{"formula": "P(SiH3)3 → P(SiH3)2 + SiH3 (gas phase)", "xc": "B2GP-PLYP-D3(BJ)//ωB97X-D3(BJ)", "remark": "not checked against measurements", "energy required to break the bond at T = 0 K [eV]": 3.13}
{"formula": "I atom loss from gaseous SnH3I to form SnH3", "xc": "ωB97M-V//ωB97X-D3(BJ)", "remark": "not checked against measurements", "energy required to break the bond at T = 0 K [eV]": 2.69}
{"formula": "gas-phase dissociation MePO3H2 → CH2P(O)(OH)2 + H", "case": "parent molecule: methylphosphonic acid", "xc": "CCSD(T)//ωB97X-D3(BJ)", "remark": "not checked against measurements", "energy required to break the bond at T = 0 K [eV]": 4.41}
{"formula": "gas-phase dissociation RhCp(CO)(py) → RhCp(py) + CO", "case": "py: pyridine", "xc": "PBE0-D3(BJ)//ωB97X-D3(BJ)", "remark": "not checked against measurements", "energy required to break the bond at T = 0 K [eV]": 1.50}
{"formula": "the gas-phase dissociation NbO(OMe) → NbO + OCH3", "xc": "CCSD(T)//ωB97X-D3(BJ)", "remark": "not checked against measurements; some of this molecule's thresholds have a large triples correction", "energy required to break the bond at T = 0 K [eV]": 4.24}
{"formula": "gas-phase dissociation GeH3(OSiMe3) → GeH2(OSiMe3) + H", "xc": "B2GP-PLYP-D3(BJ)//ωB97X-D3(BJ)", "remark": "not checked against measurements", "energy required to break the bond at T = 0 K [eV]": 3.46}
{"formula": "gas-phase dissociation WF5(NEtMe) → WF5 + NEtMe", "xc": "ωB97M-V//ωB97X-D3(BJ)", "remark": "not checked against measurements", "energy required to break the bond at T = 0 K [eV]": 2.94}
{"formula": "gas-phase dissociation PH2(SiMe3) → PH2 + SiMe3", "xc": "B2GP-PLYP-D3(BJ)//ωB97X-D3(BJ)", "remark": "not checked against measurements", "energy required to break the bond at T = 0 K [eV]": 3.17}
{"formula": "Co(CO)(NO)(PF3) → Co(NO)(PF3) + CO (gas phase)", "xc": "B2GP-PLYP-D3(BJ)//ωB97X-D3(BJ)", "remark": "not checked against measurements", "energy required to break the bond at T = 0 K [eV]": 1.59}
{"formula": "the gas-phase dissociation In(OSiH3) → In + SiH3O", "xc": "r²SCAN-D4//ωB97X-D3(BJ)", "remark": "not checked against measurements", "energy required to break the bond at T = 0 K [eV]": 4.30}
{"formula": "gas-phase dissociation GeEtCl2 → GeCl2 + C2H5", "xc": "B2GP-PLYP-D3(BJ)//ωB97X-D3(BJ)", "remark": "not checked against measurements", "energy required to break the bond at T = 0 K [eV]": 1.17}
{"formula": "Cl atom loss from gaseous CuHCl to form CuH", "xc": "B2GP-PLYP-D3(BJ)//ωB97X-D3(BJ)", "remark": "not checked against measurements; the double hybrid and the other functionals disagree", "energy required to break the bond at T = 0 K [eV]": 1.89}
{"formula": "the gas-phase dissociation NbMe2 → NbMe + CH3", "xc": "ωB97M-V//ωB97X-D3(BJ)", "remark": "not checked against measurements", "energy required to break the bond at T = 0 K [eV]": 2.82}
{"formula": "F atom loss from gaseous MoOF3 to form MoOF2", "xc": "PBE0-D3(BJ)//ωB97X-D3(BJ)", "remark": "not checked against measurements", "energy required to break the bond at T = 0 K [eV]": 4.56}
{"formula": "gas-phase dissociation Ta(NtBu)F → TaF + NtBu", "xc": "r²SCAN-D4//ωB97X-D3(BJ)", "remark": "not checked against measurements", "energy required to break the bond at T = 0 K [eV]": 6.09}
{"formula": "gas-phase dissociation Mo(EtCp)2H2 → Mo(EtCp)2H + H", "xc": "PBE0-D3(BJ)//ωB97X-D3(BJ)", "remark": "not checked against measurements", "energy required to break the bond at T = 0 K [eV]": 2.69}